Simulation summary

Formula & Symmetry & Method & Result \\
\hline
Al1 Pd1 Pt2 & P4/mbm, #127 & DFT-r2SCAN & Re(ε) at 633 nm 0.27; imaginary part of the dielectric constant at a wavelength of 633 nm 24 \\
Ag4 Al4 Y3 & Immm, #71 & DFT-r2SCAN & 11 component of the elastic stiffness tensor in Voigt notation 90.3 GPa; 12 component of the elastic stiffness tensor in Voigt notation 57.4 GPa; 13 component of the elastic stiffness tensor in Voigt notation 65.4 GPa; 22 component of the elastic stiffness tensor in Voigt notation 164 GPa; 23 component of the elastic stiffness tensor in Voigt notation 49.5 GPa; 33 component of the elastic stiffness tensor in Voigt notation 161 GPa \\
As2 Mg1 Pb2 & Cmc2$_1$, #36 & r2SCAN+rVV10 & principal component of the electric field gradient at the magnesium site -0.39 ×10²¹ V/m²; Mg quadrupolar asymmetry parameter η$_Q$ 0.65; Mg NQCC (absolute value) 1.86 MHz; highest nuclear quadrupole resonance frequency of magnesium 0.520 MHz \\
F2 O1 Se1 Tb2 & P6$_3$/m, #176 & r2SCAN shifted to the HSE06 gap & ordinary index n$_o$ at 589 nm (E ⊥ c) 2.15; real part of the refractive index for E ∥ c at 589 nm 2.27 \\
Ba2 La2 O1 Sb2 & I4/mmm, #139 & r2SCAN+rVV10 & ħω_p 2.31 eV; Fermi velocity v$_F$ (rms) 3.17 ×10⁵ m/s; product of resistivity and mean free path 33.8 ×10⁻¹⁶ Ω m²; plasma frequency along the direction where it is lowest 1.09 eV; maximum plasma energy ħω_p 2.72 eV; resistivity scaling figure of merit ρλ for the best axis 25.1 ×10⁻¹⁶ Ω m² \\
In1 Pu2 Tc1 & P4/mmm, #123 & DFT-r2SCAN & occupation n_6d per Pu atom 2.4; centre of gravity of the occupied Pu 6d states with respect to the Fermi energy -2.19 eV; occupation n_5f per Pu atom 5.4; centre of gravity of the occupied Pu 5f states with respect to the Fermi energy -0.99 eV; occupation n_4d per Tc atom 5.9; centre of gravity of the occupied Tc 4d states with respect to the Fermi energy -2.16 eV \\
Y3AuGa3Ge2 & P-62m & DFT-r2SCAN & ħω_p 3.61 eV; Fermi velocity v$_F$ (rms) 4.66 ×10⁵ m/s; product of resistivity and mean free path 19.0 ×10⁻¹⁶ Ω m²; plasma frequency along the direction where it is lowest 3.17 eV; maximum plasma energy ħω_p 3.82 eV; resistivity scaling figure of merit ρλ for the best axis 17.6 ×10⁻¹⁶ Ω m² \\
Mg1 Na4 Si2 Te6 & C2, #5 & r2SCAN+rVV10 & average electron effective mass 0.70 m₀ \\
Al1 As2 Li3 Mo2 O14 & P$\bar{1}$, #2 & DFT-r2SCAN & avg. Bader vol. (Li) 3.4 Å^3; avg. Bader vol. (Al) 3.2 Å^3; avg. Bader vol. (Mo) 8.9 Å^3; avg. Bader vol. (As) 7.4 Å^3; avg. Bader vol. (O) 14.2 Å^3 \\
In1 Na1 Sn1 & P6$_3$mc, #186 & DFT-r2SCAN & formation energy -0.29 eV per atom \\
TiCl$_4$ (titanium(IV) chloride) & P2$_1$/c, #14 & r2SCAN+rVV10 & calculated minimum direct energy gap 3.65 eV \\
Br3 Ge1 I1 Tl2 & I4mm, #107 & r2SCAN + SOC & band gap E$_g$ including spin-orbit coupling (r2SCAN) 1.05 eV \\
Ca1 Ga2 Y1 & P4/mmm, #123 & DFT-r2SCAN & 450 nm reflectance 66 %; 550 nm reflectance 62 %; 633 nm reflectance 58 %; 650 nm reflectance 57 % \\
RbHgTe & Imm2 & r2SCAN+rVV10 & V/N 34.8 A^3/atom \\
Cr1 In2 O6 V1 & R3, #146 & r2SCAN+U & shortest Cr–O bond length 1.99 angstrom; shortest V–O bond length 2.00 angstrom; shortest In–O bond length 2.11 angstrom \\
Hf1 Nb1 Pt1 Ti1 & P4mm, #99 & DFT-r2SCAN & density of states at the Fermi level 0.77 per eV per atom \\